Computed values

crystal  system  method  remark  harmonic wavenumber [cm-1]
α-cristobalite SiO<sub>2</sub>(101) with a single-silanol density of 4.9 nm⁻²  band of the Si-O stretch of OH bonded to Hf and Si (one mode per cell) at the reacting site after the step Hf-O-H* + Ti(OMe)4 → Hf-O-Ti(OMe)3* + MeOH (earlier: HfCl4 binds at O-H and loses Cl as HCl, then H2O replaces the grafted group's Cl with OH, releasing HCl (three times)), 1.6 nm² supercell  PBEsol  such values missed their lab check in r2SCAN+rVV10; the product may have lower forms  829